[RPBE on rescaled rev-vdW-DF2 geometries] a layer of atomic O on the Ir(111) surface, 15.5 O atoms/nm² (remark: the same calculation in rev-vdW-DF2 missed its lab check on pure metals; metastable, as a structure with a displaced host atom lies lower): mean adsorption energy per O atom, O taken from gaseous H2O minus H2, negative if exothermic = 1.67 eV
[BEEF-vdW on rescaled rev-vdW-DF2 geometries] layer of atomic O on the Pd(111) surface, O at a coverage of 10.1 × 10¹⁸ atoms m⁻² (remark: the same calculation in rev-vdW-DF2 missed its lab check on pure metals): mean adsorption energy per O atom, O taken from gaseous H2O minus H2, negative if exothermic = 1.72 eV
[BEEF-vdW on rescaled rev-vdW-DF2 geometries] layer of atomic O on the Cu(111) surface, O at a coverage of 9.9 × 10¹⁸ atoms m⁻² (remark: the same calculation in rev-vdW-DF2 missed its lab check on pure metals; the layer reconstructs the surface, and other reconstructions may be lower; metastable, as a structure with a displaced host atom lies over 1 eV lower): mean adsorption energy per O atom, O taken from gaseous H2O minus H2, negative if exothermic = 1.34 eV
[BEEF-vdW on rescaled rev-vdW-DF2 geometries] atomic O overlayer on the mixed Co–Si-terminated (100) facet of CoSi, O at a coverage of 10.3 × 10¹⁸ atoms m⁻² (remark: the same calculation in rev-vdW-DF2 missed its lab check on pure metals; the clean slab may be magnetic; metastable, as a structure with a displaced host atom lies lower): mean adsorption energy per O atom, O taken from gaseous H2O minus H2, negative if exothermic = -0.09 eV